First-principles data

Crystal; Symmetry; Case; Functional; Remark; Result
CoIr3; Pm-3m; -; GGA-PBEsol; -; "average DOS within approximately ±0.4 eV of the Fermi level 1.373 states/eV per atom; Hill-averaged shear modulus G_H 212.7 GPa; E_VRH 533.6 GPa; mixing enthalpy (reference states: Ir and Co, both in space group Fm-3m) 36.68 meV atom⁻¹; ν_VRH 0.254; polycrystalline P-wave velocity 5.675 km/s"
rhombohedral Ge3Si3C2; No. 160; Ga_Si (next to 3 C and 1 Si), 1 out of 12; GFN1-xTB (tight binding); -; average DOS within approximately ±0.4 eV of the Fermi level 0.092 states/eV per atom
Ni6GeSi; P4/mmm; Al substituting for Ni (next to 8 Ni and 4 Si), 4.17% Al; GGA-PBEsol; -; average DOS within approximately ±0.4 eV of the Fermi level 0.504 states/eV per atom
orthorhombic TaW3S8; No. 25; -; rev-vdW-DF2; -; average DOS within approximately ±0.4 eV of the Fermi level 0.270 states/eV per atom
tetragonal ThAl4C4; No. 87; neutral Th_Al, 27-atom simulation cell; r²SCAN; -; average DOS within approximately ±0.4 eV of the Fermi level 0.103 states/eV per atom
β-AuSe; -; neutral V_Se, 36-atom simulation cell; PBE+D3(BJ); -; average DOS within approximately ±0.4 eV of the Fermi level 0.225 states/eV per atom
face-centered cubic Sn; -; -; r²SCAN; doubtful; average DOS within approximately ±0.4 eV of the Fermi level 0.543 states/eV per atom
cubic LiPd2Sn; No. 225; Zn_Li, 1 out of 8; AM05; -; average DOS within approximately ±0.4 eV of the Fermi level 0.408 states/eV per atom
trigonal Hf2SSe2Te; No. 156; As_S, 1 out of 4; r2SCAN+rVV10; -; average DOS within approximately ±0.4 eV of the Fermi level 0.187 states/eV per atom
tetragonal TiZrN2; No. 123; neutral V_Ti, 32-atom simulation cell; GGA-PBEsol; -; average DOS within approximately ±0.4 eV of the Fermi level 0.397 states/eV per atom
cubic ScFe2; No. 227; -; rev-vdW-DF2; -; "average DOS within approximately ±0.4 eV of the Fermi level 0.868 states/eV per atom; degree of spin polarisation around E_F -0.03 %; largest single-site spin moment (m_max) 1.514 μB"
C15 ZrMo2; -; -; GGA-PBE; -; average DOS within approximately ±0.4 eV of the Fermi level 0.641 states/eV per atom
hcp Mg; -; -; DFT-LDA; doubtful; average DOS within approximately ±0.4 eV of the Fermi level 0.347 states/eV per atom
trigonal NbSnS4; No. 164; -; LDA (VWN); -; average DOS within approximately ±0.4 eV of the Fermi level 0.312 states/eV per atom
Ce2LaO3; P-3m1; neutral O vacancy (next to 6 Ce), 24-atom cell; GGA-PBEsol; doubtful; average DOS within approximately ±0.4 eV of the Fermi level 1.460 states/eV per atom
Hf3TaSe7Te; P3m1; neutral Ta interstitial, 36-atom cell; rVV10; -; average DOS within approximately ±0.4 eV of the Fermi level 0.419 states/eV per atom